Computed values

Task: estimate the HISS result for an As–H defect pair (As_Si–H_i) in low quartz (SiO2) (net spin 1 μB at charge -1 and 0 μB at charge -2, in a metastable form at charge -2) (remark: it has rearranged away from the named sites; one charge is never the lowest (negative U); the pair isn't bound at some charges; such values missed their lab check).
Answer: photoluminescence linewidth at 0 K for recombination of a valence-band hole with the defect in charge state -2 0.55 eV